Simulation summary

Q: What does r²SCAN give for Zr3Pt2 (P4/mbm)?
A: The width of the energy range where the principal components of Re ε differ in sign is 0.00 eV and the average interband contribution to Im(ε) in the 800–2500 nm range is 53.

Q: What does r²SCAN give for tetragonal AlCu₂InRh₂Zr₂ (P-4m2, no. 115)?
A: The average partial charge on zirconium by Bader partitioning is 1.60 e, the average partial charge on rhodium by Bader partitioning is -1.73 e, the average partial charge on copper by Bader partitioning is -0.60 e, the average partial charge on indium by Bader partitioning is 0.10 e and the average partial charge on aluminum by Bader partitioning is 1.35 e.

Task: estimate the r²SCAN result for tetragonal In₅Rh₄Ru (P4/mmm, no. 123).
Answer: average interband contribution to Im(ε) in the 800–2500 nm range 25

Task: estimate the r2SCAN+rVV10 result for triclinic C₁₅H₁₉AgBrN₃O (P-1, no. 2).
Answer: electron DOS mass m_de 5.2 m_e, CB effective density of states at room temperature 3e+20 per cm³, spacing of the two lowest CBs 0.02 eV, effective mass of a hole (m*_h) 7.8 m_e, m_h* (DOS) 5.8 m_e and effective density of states for holes at room temperature 3.5e+20 per cm³

Task: estimate the HSE06 result for triclinic La₇Nb₃O₃₀W₄ (P-1, no. 2).
Answer: calculated smallest direct band-gap energy E_g,dir 4.87 eV, calculated band gap with SOC 4.80 eV and calculated smallest direct gap including spin–orbit coupling (SOC) 4.81 eV

Task: estimate the r²SCAN result for tetragonal Rh₈W (I4/mmm, no. 139).
Answer: bulk modulus K 288 GPa

Q: What does r2SCAN+rVV10 give for orthorhombic O₇SeTe₂ (Pmn2₁, no. 31)?
A: The in-plane conduction-band effective mass is 1.2 m_e, the electron DOS mass m_de is 2.8 m_e, the CB effective density of states at room temperature is 1.2e+20 per cm³, the spacing of the two lowest CBs is 0.00 eV, the effective mass of a hole (m*_h) is 1.8 m_e and the m_h* (∥ layers) is 1.4 m_e.

Task: estimate the r²SCAN result for trigonal rubidium hexafluoroplatinate(IV) (Rb₂PtF₆) (P-3m1, no. 164).
Answer: ratio of bulk modulus to shear modulus 1.97, longitudinal acoustic velocity 3.01 km s⁻¹, shear wave velocity 1.66 km s⁻¹, average sound velocity 1.85 km s⁻¹, θ_Debye 217 K and minimum phonon thermal conductivity 0.55 W m-1 K-1